DFT results

According to r²SCAN, iridium incorporated on the silicon sublattice in 4H-silicon carbide (4H polytype, charge +1, on the Si site with 4 C at 1.88 to 1.89 Å) (remark: such values missed their lab check; the frozen core may make Si's shifts 10 to 20% too large) has an average change in silicon 2p binding energy from its perfect-crystal value for 10 atoms 3.1 Å from the defect center (initial-state approximation) of 0.38 eV.